Computed values

crystal & case & theory & shortest distance from the molecule's H to the surface's Cu [Å] & height of the precursor's Hf above the undisturbed layer's top heavy atom [Å] & net Bader charge of the adsorbed molecule [e] \\
\hline
bare Cu(111) & tetrakis(dimethylamido)hafnium adsorbed on a full inhibitor layer of 3-hexyne (bound by hexyne → C6H9* + ½ H2; 2.7 per nm²), less one molecule per cell,, 1.48 nm² cell & r2SCAN+rVV10 & 2.39 & 2.4 & -0.01 \\